LiBiO₃ (P2₁/c, No. 14), cell parameters taken from LiNbO₃ by PET-MAD-S 1.6 (machine-learned potential) (remark: without LO-TO splitting) → highest-frequency Γ mode without LO–TO splitting 770 cm-1